Computed values

r²SCAN+rVV10 predicts that the Cu(111)/wz-ZnO(0001)/Cu(111) heterostructure under short-circuit conditions (8 cation layers, mismatch taken up by straining the fcc Cu, abrupt interfaces, no domain walls, layers counted from the electrode the polarization points away from) (remark: not checked against measurements) has a N(EF) in cation plane 7 of 0.011 per eV per cation and a N(EF) in cation plane 8 of 0.047 per eV per cation.
r²SCAN+rVV10 gives a HfN(001)/Pca2_1-Hf₀.₅Zr₀.₅O₂(001)/HfN(001) capacitor under short-circuit boundary conditions (film 8 cation planes thick, ordered alloy, rock-salt HfN strained in-plane to the film, abrupt one-domain model, polarization measured against cubic fluorite, counting planes from the interface the polarization points away from) (remark: not checked against measurements; the film became distorted at an interface) a N(EF) in cation plane 7 of 0.018 per eV per cation and a N(EF) in cation plane 8 of 0.11 per eV per cation.
r²SCAN+rVV10 predicts that a shorted capacitor of polar (Pca21) Hf0.5Zr0.5O2 (001) between W(110) electrodes (8 cation planes thick, ordered alloy, bcc W strained to fit the film, abrupt single-domain model, polarization counted from cubic fluorite, polarized from bottom to top, with one added O atom in the top electrode, one per 79 Å², neutral cell, planes counted from the interface that the polarization points away from) (remark: not checked against measurements) has a N(EF) in cation plane 7 of 0.0060 per eV per cation and a N(EF) in cation plane 8 of 0.18 per eV per cation.
r²SCAN+rVV10 gives a shorted capacitor of tetragonal (P4mm) PbTiO3 (001) between Cu(001) electrodes (17 cation planes thick, ending in TiO2, fcc Cu strained to fit the film, abrupt single-domain model, planes counted from the interface that the polarization points away from) (remark: not checked against measurements; the electrode is strained by up to 8.7%) a N(EF) in cation plane 7 of 0.00033 per eV per cation, a N(EF) in cation plane 8 of 0.00024 per eV per cation, a N(EF) in cation plane 9 of 0.017 per eV per cation, a N(EF) in cation plane 10 of 0.0015 per eV per cation, a N(EF) in cation plane 11 of 0.18 per eV per cation and a N(EF) in cation plane 12 of 0.0040 per eV per cation.
r²SCAN+rVV10 predicts that a shorted capacitor of tetragonal (P4mm) KNbO3 (001) between VN(001) electrodes (16 cation planes thick, ending in NbO2 below and KO above, rock-salt VN strained to fit the film, started as one domain, polarized toward the top interface, polarity named as it started, planes counted from the interface that the polarization points away from) (remark: not checked against measurements; the film split into two opposed domains, so its polarization and field are only means) has a N(EF) in cation plane 7 of 0.91 per eV per cation, a N(EF) in cation plane 8 of 0.013 per eV per cation, a N(EF) in cation plane 9 of 1.0 per eV per cation, a N(EF) in cation plane 10 of 0.011 per eV per cation, a N(EF) in cation plane 11 of 0.73 per eV per cation and a N(EF) in cation plane 12 of 0.0082 per eV per cation.
r²SCAN+rVV10 predicts that a polar Pca2_1 Hf₀.₅Zr₀.₅O₂(001) slab between the Ti faces of two TiB₂(0001) electrodes shorted together (8 cation planes thick, ordered alloy, AlB2-type TiB2 strained to fit the film, abrupt single-domain model, polarization counted from cubic fluorite, polarized from bottom to top, with one O moved from the film's outermost layer into the electrode at the bottom interface, one per 79 Å², neutral cell, planes counted from the interface that the polarization points away from) (remark: not checked against measurements) has a N(EF) in cation plane 7 of 0.21 per eV per cation and a N(EF) in cation plane 8 of 0.46 per eV per cation.
r²SCAN+rVV10 predicts that a hexagonal wurtzite Al₀.₆₇Sc₀.₃₃N(0001) slab between the Ta-terminated (111) surfaces of two TaN electrodes shorted together (8 cation planes thick, ordered alloy with zigzag chains of the rarer cation, rock-salt TaN strained to fit the film, abrupt single-domain model, polarized from bottom to top, with one N vacancy in the outermost layer at the bottom interface, one per 55 Å², neutral cell, planes counted from the interface that the polarization points away from) (remark: not checked against measurements; the electrode is strained by up to 5.4%; an electrode reconstructed) has a N(EF) in cation plane 7 of 0.0099 per eV per cation and a N(EF) in cation plane 8 of 0.035 per eV per cation.
r²SCAN+rVV10 predicts that the Pd/o-Hf₀.₅Zr₀.₅O₂/Pd stack in short circuit ((001)-oriented Pca2_1 film, (110)-oriented metal) (8 cation planes thick, ordered alloy, fcc Pd strained to fit the film, abrupt single-domain model, polarization counted from cubic fluorite, polarized from bottom to top, with one O moved from the film's outermost layer into the electrode at the top interface, one per 79 Å², neutral cell, planes counted from the interface that the polarization points away from) (remark: not checked against measurements; an electrode reconstructed; the defect may be spread over several sites) has a N(EF) in cation plane 7 of 0.0040 per eV per cation and a N(EF) in cation plane 8 of 0.061 per eV per cation.